{"compound": "HfZr3O8", "space_group": "Amm2", "system": "+0.5% biaxial strain in the (010) plane", "method": "DFT (r2SCAN)", "longest center-to-vertex distance in the O coordination polyhedron [angstrom]": 2.629, "strain along the (010) plane normal [%]": -0.380}
{"compound": "yttrium niobate", "space_group": "P21, no. 4", "system": "under biaxial strain of -2% in the (001) plane", "method": "DFT (r2SCAN)", "longest center-to-vertex distance in the O coordination polyhedron [angstrom]": 2.416, "strain along the (001) plane normal [%]": 1.728}